Simulation summary

silicon carbide (space group I-4m2), neutral C antisite on the Si site, biaxially strained by +1% in the (001) plane, supercell of 32 atoms, silicon-rich by r2SCAN+D4 (remark: doubtful: it includes the strain energy of another functional's geometry) => defect formation energy 4.98 eV
Pt4Os (space group R-3m), neutral vacancy on the Os sublattice, 35-atom cell, Pt-rich growth conditions by r2SCAN => defect formation energy 1.06 eV
Al5GaP3As3 (space group P3m1), neutral P antisite on the As site (site 2 of 3), 48-atom simulation cell, with respect to the elemental phases by LDA (remark: doubtful: it includes the strain energy of another functional's geometry) => defect formation energy -0.15 eV
Al6Cu5Rh (space group Pmmm), neutral Rh antisite on the Cu site (next to 8 Al, 5 Cu and 1 Rh), 24-atom simulation cell, with respect to the elemental phases by PET-MAD-S 1.6 (machine-learned potential) => defect formation energy -2.10 eV
tungstenite (tungsten disulfide) (space group P6_3/mmc), neutral vacancy on the W sublattice, 24-atom cell, S-rich growth conditions by optB88-vdW (remark: doubtful: it includes the strain energy of another functional's geometry) => defect formation energy 3.00 eV
GaIn2Sb3 (space group P3m1), neutral Sb antisite on the In site (site 1 of 2), 24-atom simulation cell, with respect to the elemental phases by PBEsol => defect formation energy 1.40 eV
Sn4Ge2HfSiO16 (space group Fmmm), neutral Si antisite on the Sn site (site 2 of 2), 24-atom simulation cell, with respect to the elemental phases by PBE (remark: doubtful) => defect formation energy -2.31 eV
zirconium carbosulfide MAX phase, neutral vacancy on the Zr sublattice, 32-atom simulation cell, with respect to the elemental phases by PET-OMAD-S (machine-learned potential) => defect formation energy 4.69 eV
lithium fluoride, neutral vacancy on the Li sublattice, 54-atom cell, Li-rich growth conditions by PBEsol => defect formation energy 6.78 eV
InAl3N4 (space group P3m1), neutral Al vacancy (site 5 of 6), 48-atom cell, from the pure elements by PET-OMat-S (machine-learned potential) => defect formation energy 8.70 eV
Mg2ZnO3 (space group P-3m1), neutral Zn vacancy, under +3% of biaxial strain in the (0001) plane ({111} on the underlying cubic axes), 24-atom cell, from the pure elements by PET-OMat-S+D3(BJ) (machine-learned potential) => defect formation energy 5.33 eV
anatase titanium dioxide, neutral vacancy on the Ti sublattice, 30-atom cell, O-rich growth conditions by SevenNet-l3i5 (machine-learned potential) => defect formation energy 5.52 eV